{"formula": "CdSnP2", "sg": "P3m1", "case": "(11-20) surface, 4.2 Å film", "xc": "GGA-PBEsol", "E_vac − E_VBM [eV]": 5.57}
{"formula": "PtSnSe4", "sg": "C2/m, No. 12", "case": "two-dimensional (2D) nanosheet, 1 layer", "xc": "rev-vdW-DF2", "E_vac − E_VBM [eV]": 5.64}